Computed values

Formula, System, Theory, Remark, Result
clean tungsten (110) surface, "reaction [C6H5N]H* + Mo(NMe2)4 → [C6H5N]Mo(NMe2)3* + HNMe2 (Mo(NMe2)4 = tetrakis(dimethylamido)molybdenum) at a full inhibitor layer of aniline (bound by aniline → C6H6N* + ½ H2; 2.7 per nm²), less one molecule per cell,, 1.48 nm² cell", r²SCAN+rVV10, not checked against measurements, "ETS − E(separated reactants) 0.06 eV; reaction energy before product desorption, relative to the separated reactants -0.69 eV; reaction energy between isolated reactants and isolated products -0.79 eV"
clean TiN (100) facet, "reaction Mo(CO)6 → Mo(CO)5* + CO* at a full inhibitor layer of butyltrihydroxysilane (bound by Si(nBu)(OH)3 → SiC4H11O3* + ½ H2; 5.6 per nm²), less one molecule per cell,, 1.78 nm² cell", rev-vdW-DF2//r²SCAN+rVV10, "not checked against measurements; a surface atom is drawn up, over an unknown barrier; from a constrained structure, not a true saddle; its electronic state is in doubt", "ETS − E(separated reactants) 6.12 eV; transition-state energy relative to the adsorbed state 6.62 eV; change in transition-state energy on inhibition, inhibited minus uninhibited, most favourable site on each surface 6.69 eV"
clean copper (111) surface, "reaction Ru(EtCp)2 → C14H17Ru* + H* (by C-H scission; Ru(EtCp)2 = bis(ethylcyclopentadienyl)ruthenium) at a full inhibitor layer of butylsilane (bound by SiH3(nBu) → SiC4H11* + ½ H2; 6.1 per nm²), 1.48 nm² cell", r²SCAN+rVV10, "not checked against measurements; a surface atom is drawn up, over an unknown barrier; from a constrained structure, not a true saddle", "ETS − E(separated reactants) 4.84 eV; transition-state energy relative to the adsorbed state 5.30 eV; change in transition-state energy on inhibition, inhibited minus uninhibited, most favourable site on each surface 4.89 eV"
clean ruthenium (0001) surface, "reaction Ru(tmm)(CO)3 → Ru(tmm)(CO)2* + CO* (Ru(tmm)(CO)3 = tricarbonyl(trimethylenemethane)ruthenium) at a full inhibitor layer of benzoic acid (bound by PhCOOH → C7H5O2* + ½ H2; 1.9 per nm²), less one molecule per cell,, 1.57 nm² cell", optB88-vdW//r²SCAN+rVV10, "not checked against measurements; from a constrained structure, not a true saddle", "ETS − E(separated reactants) -3.13 eV; transition-state energy relative to the adsorbed state 0.07 eV; change in transition-state energy on inhibition, inhibited minus uninhibited, most favourable site on each surface 0.02 eV"
amorphous SiO2 with 4.1 OH per nm², "reaction O-[C3H9Si]* + GaMe3 → O-GaMe2* + [C3H9Si]Me (GaMe3 = trimethylgallium) at a full inhibitor layer of (dimethylamino)trimethylsilane (bound by SiMe3(NMe2) + H* → SiC3H9* + C2H7N; 2.8 per nm²), less one molecule per cell,, 1.45 nm² cell", HSE06-D3(BJ)//r²SCAN+rVV10, not checked against measurements; one patch of a glass that a learned potential made; the slab has a lower form, ETS − E(separated reactants) 1.72 eV; transition-state energy relative to the adsorbed state 2.35 eV
amorphous HfO2 with 6.7 OH per nm², "reaction [C2H2N3]* + HfCp(NMe2)3 → NMe2* + [C2H2N3]Hf(C5H5)(NMe2)2* (HfCp(NMe2)3 = (cyclopentadienyl)tris(dimethylamido)hafnium) at a full inhibitor layer of 1,2,4-triazole (bound by triazole + OH* → C2H2N3* + H2O; 4.2 per nm²), 1.19 nm² cell", optB88-vdW//r²SCAN+rVV10, not checked against measurements; an unconfirmed saddle; one patch of a glass that a learned potential made, ETS − E(separated reactants) 0.77 eV; transition-state energy relative to the adsorbed state 1.94 eV